Simulation summary

C<sub>3</sub>H<sub>6</sub>N<sub>8</sub> [#2] by HSE06+D3(BJ) => computed min. direct gap 5.293 eV
Ga5PAs4 [R-3m] by r²SCAN => volume 18 A^3/atom
Sc2TiInO6 [R3], at 6 GPa by HSE => net magnetization 0.1 μB per atom
Sr<sub>5</sub>PbSe<sub>6</sub> [#162] by WC => computed min. direct gap 2.432 eV
Hf<sub>2</sub>CoIr<sub>2</sub>NiAl<sub>2</sub> [#115] by GGA-PBEsol => net magnetization 0.1 μB per atom
Hf<sub>3</sub>Zr<sub>3</sub>PdSb<sub>2</sub> [#189], +1.5% biaxial strain in the (0001) plane by WC => DOS near E<sub>F</sub> (about ±0.2 eV) 0.603 states/eV per atom
MnZn4Sn [R3m], on the lattice of MnCu4Sn by r²SCAN => net magnetization 0.0 μB per atom
Al<sub>4</sub>AsP<sub>3</sub>S<sub>8</sub>Se<sub>8</sub> [#5] by r²SCAN => volume 25 A^3/atom